crystal & symmetry & method & volume per atom [Å^3/atom] \\
\hline
O3 Ta2 Ti1 & P4/mmm, No. 123 & r²SCAN+U & 12 \\